Calculated properties

1. a-SiO2 slab with 4.1 surface OH per nm², reaction O-H* + Ru(EtCp)(dmpd) → O-Ru(EtCp)* + Hdmpd (Ru(EtCp)(dmpd) = (2,4-dimethylpentadienyl)(ethylcyclopentadienyl)ruthenium) at a full inhibitor layer of (dimethylamino)trimethylsilane (bound by SiMe3(NMe2) + H* → SiC3H9* + C2H7N; 2.8 per nm²), less one molecule per cell,, lateral cell area 1.45 nm², under 10 Pa of gas: transition-state theory on rev-vdW-DF2//r2SCAN+rVV10 (remark: not checked against measurements; one patch of a glass that a learned potential made; the slab has a lower form; with estimated vibrations) Arrhenius desorption energy E_des of the gaseous product, T = 250 °C 1.02 eV, log10(k_des/s⁻¹) of the gaseous product at 250 °C 9.8